| Crystal | Symmetry | System | Method | Result |
|---|---|---|---|---|
| VPt2Be | P4/mmm | (001) surface, slab: large | RPBE | O adsorption energy (RPBE) -1.26 eV |
| (0001)-oriented NiNb₃S₆ surface | P6₃22 | - | RPBE | O adsorption energy (RPBE) 1.83 eV; DFT-RPBE CO adsorption energy -1.58 eV; energy of adsorption of O minus that of CO using the Hammer–Hansen–Nørskov revised PBE (RPBE) functional 3.41 eV |
| (113̄)-oriented YRh₃As₂ surface | C2/m | - | RPBE | O adsorption energy (RPBE) -0.074 eV; DFT-RPBE OOH adsorption energy 2.67 eV; energy of adsorption of O minus that of OOH using the Hammer–Hansen–Nørskov revised PBE (RPBE) functional -2.75 eV |
| (001)-oriented ZrTa₂N surface | P4/nmm | slab: large | RPBE | O adsorption energy (RPBE) -0.43 eV |
| (100)-oriented CuNi₃O₆ surface | Cmmm | - | RPBE | O adsorption energy (RPBE) 1.282 eV; DFT-RPBE OOH adsorption energy 3.45 eV; energy of adsorption of O minus that of OOH using the Hammer–Hansen–Nørskov revised PBE (RPBE) functional -2.16 eV |
| (110)-oriented Heusler Co₂TiAl surface | - | - | RPBE | O adsorption energy (RPBE) -1.24 eV; C adsorption energy (RPBE) 1.23 eV; RPBE adsorption energy of C relative to that of O 2.465 eV |
| (102̄)-oriented FeCo₆Ga₃ surface | P2₁/m | - | RPBE | O adsorption energy (RPBE) -0.01 eV; DFT-RPBE CO adsorption energy -1.53 eV; energy of adsorption of O minus that of CO using the Hammer–Hansen–Nørskov revised PBE (RPBE) functional 1.52 eV |
| NdAu2Ge2 | I4/mmm | (103) surface | RPBE | O adsorption energy (RPBE) -0.26 eV |